N vacancy near the interface of Si3N4 on polar GaN surfaces, 1.4 Å into amorphous Si3N4 from interface 2 (N face, (000-1), of GaN), site bonded to 3 Si by r²SCAN (remark: one site in one model; a metastable level in HSE06; not converged with the cell's size; the same calculation in HSE06 missed its lab check) => ε(0/-1) − E_VBM, GaN 1.63 eV
interstitial hydrogen close to the interface between Al2O3 and GaN(0001), interface 1: amorphous Al2O3 on the (0001) Ga-terminated face of GaN, site 0.6 Å into the Al2O3, bonded to 1 O at q = +1, to 1 Al at q = -1 by HSE (remark: one site in one model; its depth differs with its charge; this method missed its lab check) => ε(+1/-1) − E_VBM, GaN 2.99 eV, depth of the (+1/-1) level below the GaN conduction band minimum 0.22 eV, E_t − E_v (+1/-1), a-Al2O3 3.49 eV, CTL (+1/-1) depth below the a-Al2O3 CBM 1.95 eV
a Ga dangling bond (backed by three N) near the interface of SiO2 on the polar faces of GaN, 0.6 Å into the GaN from interface 1, the Ga face, (0001), of GaN against SiO2 by TASK (remark: one site in one model; the same calculation in HSE06 failed its lab check on Si and SiC) => ε(+1/0) − E_VBM, GaN 2.37 eV
H interstitial near the interface of pseudomorphic Al0.5Ga0.5N with GaN(0001), 2.4 Å into the Al0.5Ga0.5N from interface 1, the Ga face, (0001), of GaN against Al0.5Ga0.5N, bonded to 1 N at charge +1, bonded to 2 Al + 1 Ga at charge -1 by HISS (remark: one site in one model; its depth differs with its charge; the same calculation in HSE06 missed its lab check) => ε(+1/-1) − E_VBM, GaN 3.26 eV
Ga3≡N• dangling bond near the Al2SiO5/GaN(0001) interface, 1.2 Å from the Al2SiO5/N-face GaN(000-1) interface (interface 2), on the GaN side by HSE (remark: one site in one model; this method failed its lab check on Si and SiC) => ε(+1/0) − E_VBM, GaN 0.81 eV, ε(0/-1) − E_VBM, GaN 1.65 eV
Ga3≡N• dangling bond near the HfO2/GaN(0001) interface, 1.3 Å from the HfO2/N-face GaN(000-1) interface (interface 2), on the GaN side by HSE (remark: one site in one model; a metastable level; the defect moves or rebonds away from this site; this method failed its lab check on Si and SiC) => ε(+1/0) − E_VBM, GaN 1.53 eV, depth of the (+1/0) level below the GaN conduction band minimum 1.68 eV, E_t − E_v (+1/0), a-HfO2 2.20 eV, CTL (+1/0) depth below the a-HfO2 CBM 3.35 eV
N vacancy near the interface of pseudomorphic Al0.25Ga0.75N on GaN(0001), 0.9-Å depth in GaN relative to interface 2, (000-1) (N-polar) GaN face adjoining Al0.25Ga0.75N, bonded to 1 Al plus 3 Ga atoms by HISS (remark: one site in one model; the same calculation in HSE06 missed its lab check) => ε(+3/+1) − E_VBM, GaN 0.95 eV, ε(+1/0) − E_VBM, GaN 3.68 eV, ε(0/-1) − E_VBM, GaN 3.85 eV